{"compound": "InAlPAs", "space_group": "R3m", "system": "Hg substituting for In, 1 in 7", "method": "WC", "remark": "doubtful: it includes the strain energy of another functional's geometry", "energy of substitution [eV]": 1.2}
{"compound": "Si4GeC", "space_group": "Pm", "system": "Sb substituting for Si (site 7 of 8), 1 in 24", "method": "PBEsol", "remark": "doubtful", "energy of substitution [eV]": -0.2}
{"compound": "MgN4Si2Zn", "space_group": "P21", "system": "O substitutional on N (site 2 of 4), substituted fraction x = 1/16", "method": "r²SCAN", "energy of substitution [eV]": 0.3}
{"compound": "Al3GaIn2N6", "space_group": "P31m", "system": "Ge substitutional on In, substituted fraction x = 1/6", "method": "MACE-MPA-0+D3(BJ) (machine-learned potential)", "energy of substitution [eV]": -0.9}
{"compound": "MgO2Zn", "space_group": "P3m1", "system": "Fe substitutional on Zn (site 1 of 2), substituted fraction x = 1/8", "method": "PBE", "remark": "doubtful: it includes the strain energy of another functional's geometry", "energy of substitution [eV]": 1.4}
{"compound": "S3Se3Sn2Ti", "space_group": "P3m1", "system": "Ga substitutional on Sn (site 2 of 2), substituted fraction x = 1/8", "method": "LDA", "remark": "doubtful: it includes the strain energy of another functional's geometry", "energy of substitution [eV]": 0.1}
{"compound": "HgS2Zn", "space_group": "P3m1", "system": "Li substitutional on Hg, substituted fraction x = 1/9", "method": "MACE-MPA-0 (machine-learned potential)", "energy of substitution [eV]": -1.8}
{"compound": "AlGaO3", "space_group": "R3c", "system": "Ge substitutional on Al, substituted fraction x = 1/8", "method": "PBE", "remark": "doubtful: it includes the strain energy of another functional's geometry", "energy of substitution [eV]": 5.6}
{"compound": "Al4W", "space_group": "I4/m", "system": "Ta substitutional on W, substituted fraction x = 1/5", "method": "PBE", "energy of substitution [eV]": -0.3}
{"compound": "HfTa3C4", "space_group": "Pm-3m", "system": "O substituting for C (next to 2 Hf and 4 Ta), 1 in 16", "method": "r²SCAN", "remark": "doubtful", "energy of substitution [eV]": -3.0}
{"compound": "Bi2SSb2Te5", "space_group": "Cm", "system": "Ge substitutional on Sb (site 1 of 2), substituted fraction x = 1/6", "method": "PBE+D3(BJ)", "energy of substitution [eV]": 0.3}
{"compound": "AsRbSe2Sr3", "space_group": "P4/mmm", "system": "Sn substitutional on As, substituted fraction x = 1/4", "method": "PBE+D3(BJ)", "energy of substitution [eV]": 1.6}